Crystal & Space group & System & Method & Remark & Result \\
\hline
a 6-layer stack of MoS2 in AbA BcB CaC AbA BcB AbA stacking & - & sites lettered from the bottom, anions in capitals & HSE06 on r2SCAN+rVV10 geometries & not checked against measurements & proportion of the conduction-band-edge state localised in layer 5 from the bottom 0.00 %; proportion of the conduction-band-edge state localised in layer 6 from the bottom 0.00 % \\
amorphous 2:1:1 indium-gallium-zinc oxide & - & hydroxyl's O at interstitial H (charge +1) & r2SCAN with a full core hole & such values missed their lab check; a learned potential made the glass; some sites aren't minima in HSE06; some sites include a lasting rearrangement of the glass & mean change in the first moment of the O K-edge absorption spectrum of each atom on introducing the defect, over the 4 O atoms bonded to 1 In, 1 Ga and 1 Zn 1.04 eV; O K-edge absorption centroid shift relative to the same atom without the defect, averaged over the 3 sites coordinated by 1 In and 2 Zn 1.03 eV \\
the reaction Ru(EtCp)(dmpd)* → Ru(dmpd)* + (EtCp)* on Ru(10-15) precovered with 1.2 dmpd per nm² & - & 1.69 nm² cell, dmpd: 2,4-dimethylpentadienyl & harmonic transition-state theory on RPBE//rev-vdW-DF2 & the barrier may be far too high, as the path may not begin at the reactant's lowest pose; may be too fast, as any rise to the separated fragments isn't counted & log10 of the reactive sticking coefficient at 300 °C, neglecting site blocking by the layer -29.6 \\
acetylacetone (enol) adsorbed on Pt(111), with a quarter layer of O in fcc hollows (2×2) & - & coverage 0.94 per nm², intact & r2SCAN+rVV10 & a bond of the surface opens & surface deformation energy 2.29 eV; adsorbate contribution to the deformation energy 4.03 eV; adsorbate-surface interaction energy E$_{int}$ at the adsorbed geometry -7.88 eV; nonlocal dispersion contribution to the adsorption energy -0.68 eV \\
InGaZnO$_4$ (amorphous, quench rate = 3 K/ps) & - & In atom (neighbours O at 2.05, 2.14, 2.15, 2.15 and 2.31 Å; nearest metal Zn at 2.97 Å; 2.11 Å from the defect) with the most spin in its sphere at an O vacancy with one H 2.5 Å away (charge 0; as H on metal; the missing O was bonded to 3 In; the metals nearest to the vacant site are In at 2.1 Å, In at 2.1 Å, In at 2.2 Å, Zn at 2.9 Å and Ga at 3.5 Å) & LAK on r2SCAN geometries & not checked against measurements; a learned potential made the glass; it may ionize in a larger cell; the isotropic part lacks core polarization; this form is never the stable one in HSE06 & isotropic hyperfine constant A$_{iso}$ of ¹¹⁵In 1059 MHz; weakest principal hyperfine coupling to the indium-115 nucleus 1010 MHz; principal ¹¹⁵In hyperfine coupling constant of intermediate magnitude 1012 MHz; largest-magnitude principal value of the ¹¹⁵In hyperfine tensor 1155 MHz \\
Al$_7$BN$_8$ & Cm & interstitial Ta, chemically ordered alloy & DFT-HSE06 & a lower state may be missing; the guest may have taken a host atom's site; spin-orbit coupling matters here, and is left out; less sure for a partly filled d or f shell; an unsure finite-size correction; the host's gap may be too narrow; this method missed its lab check & E(5+/3+) - E$_{VBM}$ 0.64 eV; E$_{CBM}$ - E(5+/3+) 4.40 eV \\
bare Al(111) & - & band of the skeletal bend at C bonded to O and Ru (mixed with the skeletal bend at Ru bonded to three Al and six C; symmetric Ru-C stretch of C bonded to O and Ru; the 2nd highest in wavenumber of 3 such; 2 modes per cell) at the reacting site after the step Ru(dmbd)(CO)3 → Ru(dmbd)(CO)2* + CO* (dmbd = 2,3-dimethylbutadiene), 1.1 nm² cell & rev-vdW-DF2 & such values missed their lab check in r2SCAN+rVV10; the product may have lower forms & intensity-weighted harmonic frequency ΣI_iω_i/ΣI_i 440 cm-1 \\
monoclinic hafnium oxide & - & complex of interstitial Cu and Hf-site Zr, charge +3, atom: O with 1 Cu at 1.83 Å, 2 Hf at 2.18 to 2.20 Å and 1 Zr at 2.32 Å, 1.8 Å from the defect & DFT-r2SCAN & - & ground-state Bader charge of O -1.17 e; change in O Bader charge relative to the perfect crystal 0.13 e \\
the reaction RhO(chd)* → RhO* + chd* on Rh(100) & - & chd: 1,3-cyclohexadiene & harmonic transition-state theory on optB88-vdW//rev-vdW-DF2 & the same calculation in rev-vdW-DF2 missed its lab check on barriers & log10 k$_{fwd}$ (s⁻¹) at 200 °C 7.7; log10 k$_{fwd}$ (s⁻¹) at 300 °C 8.5; log10 k$_{fwd}$ (s⁻¹) at 400 °C 9.1; log10 of the reverse rate constant in s⁻¹ at 300 °C, per site at unit coverages 8.3 \\
amorphous-phase In$_2$O$_3$ & - & In atom (bonded to 5 O; 3.87 Å from the defect) at interstitial H (charge -1; as H on metal; nearest metals In at 1.9 Å, In at 2.0 Å, In at 2.8 Å, In at 3.0 Å and In at 3.3 Å) & DFT-r2SCAN & such values missed their lab check, which had only other elements; a learned potential made the glass; usually not the lowest form at this charge; the sign means little, as η is near 1 & ¹¹⁵In C_Q -149 MHz; electric-field-gradient (EFG) asymmetry η 0.90 \\
reaction AlCpCl2* → AlCl2* + (Cp)* on Al/Cu-terminated θ-CuAl2(101) & - & - & optB88-vdW//rev-vdW-DF2 & the same calculation in rev-vdW-DF2 missed its lab check & transition-state energy relative to the adsorbed reactant 0.59 eV; transition-state energy referenced to the vapour-phase reactant -1.15 eV \\
a-In-Zn-O (cation ratio In:Zn = 1:3) & - & In atom (bonded to 6 O; 3.37 Å from the defect) at interstitial H (charge +1; as a hydroxyl; nearest metals Zn at 2.2 Å, Zn at 2.3 Å, Zn at 2.5 Å, Zn at 2.7 Å and Zn at 2.7 Å) & DFT-r2SCAN & not checked against measurements; a learned potential made the glass; without the cell's charged background, about 0.2 eV higher per unit of positive charge; with the core hole its sign may differ & In 1s BE shift (initial state only) vs. mean In BE of the defect-free film 0.04 eV; initial-state chemical shift of the In 1s XPS binding energy from the same atom's defect-free value 0.04 eV \\